CaHg2ZnS4 [P3m1, no. 156] was studied in DFT (PBEsol), where its elastic constant C13 equals 41.57 GPa, its elastic constant C33 equals 96.84 GPa, its elastic constant C44 equals 1.31 GPa and its VRH Poisson's ratio equals 0.441.
RePt8 [I4/mmm] was studied in GFN1-xTB (tight binding), where its elastic constant C11 equals 179.0 GPa, its elastic constant C12 equals 189.3 GPa, its elastic constant C13 equals 169.2 GPa, its elastic constant C33 equals 196.6 GPa and its elastic constant C44 equals 9.95 GPa.
ZrZn7 [Fm-3m] was studied in DFT (PBEsol), where its K0 equals 89 GPa.
Pt2Zn2Si [P-3m1] (on the lattice of Pt2Zn2Ge) was studied in DFT (r2SCAN), where its electron-phonon resistivity at 300 K equals 15 μΩ cm.
TiCo2Ni [P4/mmm, no. 123] was studied in MACE-MPA-0 (machine-learned potential) (remark: without LO-TO splitting), where its highest-frequency Γ mode without LO–TO splitting equals 289 cm⁻¹.
YLuV2O8 [I-4m2] was studied in HISS (remark: without LO-TO splitting), where its highest-frequency Γ mode without LO–TO splitting equals 975 cm⁻¹.
Within hybrid DFT (HSE06), TlCdRhF6 [P312, no. 149] is found to have a mean atomic volume of 19 Å³ per atom.
MoB3 [C2/m, no. 12] was studied in DFT (r2SCAN), where its mean atomic volume equals 9 Å³ per atom.
Within DFT (r2SCAN), TiTaNbIr [F-43m, no. 216] (ε_biax = -0.5% in the (001) plane) is found to have a lowest q = 0 optical phonon frequency ν_opt (minus sign if imaginary) of 154.7 cm⁻¹.
CsMg4PAs2 [P4/mmm] was studied in hybrid DFT (HSE06), where its mean atomic volume equals 26 Å³ per atom.
AgCuTl2S4 [I-4] was studied in r2SCAN+D4, where its heat of formation equals -0.3 eV atom⁻¹.
Within DFT (PBEsol), RhPdCu6 [P4/mmm] is found to have a heat of formation of 0.0 eV atom⁻¹.